First-principles data

Within r²SCAN, fcc Rh Σ9 (221)[1-10] symmetrical tilt grain boundary with Cl impurity (replacing Rh at the most open boundary site, coverage of one solute atom per 0.87 nm²) (remark: this method missed its lab check) is found to have a dopant or impurity segregation energy, bulk Rh substitutional site as zero (negative if trapped) of -1.24 eV.